First-principles data

When peracetic acid-mediated oxidation of the Si–H bond of Si(GeH3)F2-H (a molecular model of SiGe) in water (3 further explicit waters, etchant at 1 mol/L, multistep oxidation) is calculated with ωB97M-V/SMD//B3LYP-D4 (remark: this method missed its lab check), the gas-phase ΔE_el part of the activation Gibbs energy at 25 °C is 75.8 kJ mol⁻¹, the continuum solvation component of the Gibbs free energy barrier at 25 °C is -55.8 kJ mol⁻¹, the ZPE contribution to ΔG‡ at 25 °C is 1.0 kJ mol⁻¹, the thermal enthalpy contribution to ΔG‡ at 25 °C is -0.6 kJ mol⁻¹ and the −TΔS‡ at 25 °C is 55.2 kJ mol⁻¹.
We ran ωB97M-V/SMD//B3LYP-D4 on the attack of aqueous HF2⁻ on SiGe beneath its native oxide (modeled by the Ge(OSiH3)(SiH3)2-SiH3 cluster) with rupture of the Ge–Si bond (3 further explicit waters, etchant at 1 mol/L, associative path) (remark: this method missed its lab check; ωB97M-V's barriers for Ge and SiGe are far above those from measured etch rates) and found that its gas-phase ΔE_el part of the activation Gibbs energy at 25 °C is 34.8 kJ mol⁻¹, its continuum solvation component of the Gibbs free energy barrier at 25 °C is 56.7 kJ mol⁻¹, its ZPE contribution to ΔG‡ at 25 °C is 0.6 kJ mol⁻¹, its thermal enthalpy contribution to ΔG‡ at 25 °C is 0.6 kJ mol⁻¹ and its −TΔS‡ at 25 °C is 52.9 kJ mol⁻¹.
When H3O⁺-assisted cleavage of the Zr–N bond in ZrF3-NHZr(OH)3 (a model cluster for the oxidized zirconium nitride surface) by HF in water (3 further explicit waters, etchant at 1 mol/L, its parts already together, a path on which the metal first binds the new group) is calculated with ωB97M-V/SMD//B3LYP-D4 (remark: this method missed its lab check; the metal has fewer neighbors than in many solids, so may react far more easily than its film; the metal may hold too few waters; ωB97M-V's barriers on metals are below measured ones; forms with a further bridge, which can be much lower, were left out), the gas-phase ΔE_el part of the activation Gibbs energy at 25 °C is 73.0 kJ mol⁻¹, the continuum solvation component of the Gibbs free energy barrier at 25 °C is -5.5 kJ mol⁻¹, the ZPE contribution to ΔG‡ at 25 °C is -4.0 kJ mol⁻¹, the thermal enthalpy contribution to ΔG‡ at 25 °C is -0.5 kJ mol⁻¹ and the −TΔS‡ at 25 °C is 0.0 kJ mol⁻¹.
When Si-F cleavage by OH⁻(aq) in SiH3-F (3 further explicit waters, etchant at 1 mol/L, associative path) is calculated with ωB97M-V/SMD//B3LYP-D4 (remark: this method missed its lab check; rough, as its top isn't a saddle), the gas-phase ΔE_el part of the activation Gibbs energy at 25 °C is -23.4 kJ mol⁻¹, the continuum solvation component of the Gibbs free energy barrier at 25 °C is 9.3 kJ mol⁻¹, the ZPE contribution to ΔG‡ at 25 °C is 5.3 kJ mol⁻¹, the thermal enthalpy contribution to ΔG‡ at 25 °C is 3.3 kJ mol⁻¹ and the −TΔS‡ at 25 °C is 36.3 kJ mol⁻¹.
We ran ωB97M-V/SMD//B3LYP-D4 on the aqueous cleavage of the B-N bond of B(OH)2-NHB(NH2)2 (a cluster model of boron nitride) by OH⁻ (3 further explicit waters, etchant at 1 mol/L, associative path) (remark: this method missed its lab check) and found that its gas-phase ΔE_el part of the activation Gibbs energy at 25 °C is -51.6 kJ mol⁻¹, its continuum solvation component of the Gibbs free energy barrier at 25 °C is 42.0 kJ mol⁻¹, its ZPE contribution to ΔG‡ at 25 °C is 11.2 kJ mol⁻¹, its thermal enthalpy contribution to ΔG‡ at 25 °C is -6.1 kJ mol⁻¹ and its −TΔS‡ at 25 °C is 66.8 kJ mol⁻¹.
We ran ωB97M-V/SMD//B3LYP-D4 on the aqueous Ge(GeH3)2(OH)–H + F⁻ reaction (Ge–H scission, cluster model of germanium) (3 further explicit waters, etchant at 1 mol/L, direct path with no adduct) (remark: this method missed its lab check; rough, as its top isn't a saddle; ωB97M-V's barriers for Ge and SiGe are far above those from measured etch rates) and found that its gas-phase ΔE_el part of the activation Gibbs energy at 25 °C is 21.7 kJ mol⁻¹, its continuum solvation component of the Gibbs free energy barrier at 25 °C is 62.0 kJ mol⁻¹, its ZPE contribution to ΔG‡ at 25 °C is 0.3 kJ mol⁻¹, its thermal enthalpy contribution to ΔG‡ at 25 °C is -3.9 kJ mol⁻¹ and its −TΔS‡ at 25 °C is 65.4 kJ mol⁻¹.
We ran ωB97M-V/SMD//B3LYP-D4 on the aqueous oxidation of the Si-Si bond of Si(AsH2)(SiH3)(OH)-SiH3 (a cluster model of silicon with arsenic) by HO2⁻ (3 further explicit waters, etchant at 1 mol/L, multistep oxidation) (remark: this method missed its lab check) and found that its gas-phase ΔE_el part of the activation Gibbs energy at 25 °C is 10.9 kJ mol⁻¹, its continuum solvation component of the Gibbs free energy barrier at 25 °C is 15.3 kJ mol⁻¹, its ZPE contribution to ΔG‡ at 25 °C is 0.4 kJ mol⁻¹, its thermal enthalpy contribution to ΔG‡ at 25 °C is -2.5 kJ mol⁻¹ and its −TΔS‡ at 25 °C is 6.8 kJ mol⁻¹.
We ran ωB97M-V/SMD//B3LYP-D4 on Si-Br bond breaking in SiH3-Br (etchant: HF, solvent: water) (3 further explicit waters, etchant at 1 mol/L, associative path) (remark: this method missed its lab check) and found that its gas-phase ΔE_el part of the activation Gibbs energy at 25 °C is -2.6 kJ mol⁻¹, its continuum solvation component of the Gibbs free energy barrier at 25 °C is -13.0 kJ mol⁻¹, its ZPE contribution to ΔG‡ at 25 °C is 1.0 kJ mol⁻¹, its thermal enthalpy contribution to ΔG‡ at 25 °C is 1.8 kJ mol⁻¹ and its −TΔS‡ at 25 °C is 38.6 kJ mol⁻¹.
We ran ωB97M-V/SMD//B3LYP-D4 on the Si–Ge bond oxidation reaction between SiH2(GeH3)-GeH3 (cluster representation of SiGe) and the aqueous H2O2/HF system (3 further explicit waters, etchant at 1 mol/L, its parts already together, one-step oxidation) (remark: this method missed its lab check; ωB97M-V's barriers for Ge and SiGe are far above those from measured etch rates) and found that its gas-phase ΔE_el part of the activation Gibbs energy at 25 °C is 106.7 kJ mol⁻¹, its continuum solvation component of the Gibbs free energy barrier at 25 °C is -13.3 kJ mol⁻¹, its ZPE contribution to ΔG‡ at 25 °C is -8.8 kJ mol⁻¹, its thermal enthalpy contribution to ΔG‡ at 25 °C is 2.1 kJ mol⁻¹ and its −TΔS‡ at 25 °C is 46.5 kJ mol⁻¹.
We ran ωB97M-V/SMD//B3LYP-D4 on the reaction in which H2O2 in water oxidizes the gallium–arsenic bond of the GaAs model cluster GaCl2(H2O)-AsH2 (3 further explicit waters, etchant at 1 mol/L, multistep oxidation) (remark: this method missed its lab check; B3LYP-D4 and ωB97M-V disagree, so the saddle may be misplaced; probably too high, as this functional overestimates saddles with a long O-O bond; the metal has fewer neighbors than in many solids, so may react far more easily than its film; the metal may hold too few waters; ωB97M-V's barriers on metals are below measured ones) and found that its gas-phase ΔE_el part of the activation Gibbs energy at 25 °C is -24.3 kJ mol⁻¹, its continuum solvation component of the Gibbs free energy barrier at 25 °C is 76.6 kJ mol⁻¹, its ZPE contribution to ΔG‡ at 25 °C is -0.8 kJ mol⁻¹, its thermal enthalpy contribution to ΔG‡ at 25 °C is -0.6 kJ mol⁻¹ and its −TΔS‡ at 25 °C is 55.4 kJ mol⁻¹.
When aqueous H2SO5 oxidation of the Si-C bond in a Si(OSiH3)3-CH3 cluster representing low-k SiCOH (3 further explicit waters, etchant at 1 mol/L, its parts already together, multistep oxidation) is calculated with ωB97M-V/SMD//B3LYP-D4 (remark: this method missed its lab check; probably too high, as this functional overestimates saddles with a long O-O bond), the gas-phase ΔE_el part of the activation Gibbs energy at 25 °C is 26.1 kJ mol⁻¹, the continuum solvation component of the Gibbs free energy barrier at 25 °C is 82.1 kJ mol⁻¹, the ZPE contribution to ΔG‡ at 25 °C is 2.4 kJ mol⁻¹, the thermal enthalpy contribution to ΔG‡ at 25 °C is -3.1 kJ mol⁻¹ and the −TΔS‡ at 25 °C is 65.8 kJ mol⁻¹.
We ran ωB97M-V/SMD//B3LYP-D4 on the aqueous cleavage of the Ge-Ge bond of GeH2F-GeH3 (a cluster model of germanium) by HF (3 further explicit waters, etchant at 1 mol/L, associative path) (remark: this method missed its lab check; ωB97M-V's barriers for Ge and SiGe are far above those from measured etch rates) and found that its gas-phase ΔE_el part of the activation Gibbs energy at 25 °C is 129.5 kJ mol⁻¹, its continuum solvation component of the Gibbs free energy barrier at 25 °C is -21.9 kJ mol⁻¹, its ZPE contribution to ΔG‡ at 25 °C is -11.7 kJ mol⁻¹, its thermal enthalpy contribution to ΔG‡ at 25 °C is 5.5 kJ mol⁻¹ and its −TΔS‡ at 25 °C is 36.7 kJ mol⁻¹.